- dried a-SiO2 with strained, exposed Si atoms and 1.4 free OH groups per nm², N atom (bonded to H and 2 C) of intact adsorbed pyrrole, coverage 0.69 per nm²: r2SCAN ΔSCF on r2SCAN+rVV10 geometries (remark: its lab check passed, but had no case like this; one small patch, and a learned potential made the glass; the surface is metastable, as it has a lower form) E_B(N 1s) (adsorbate-free surface E_vac = 0, calibrated to one experimental line) 407.20 eV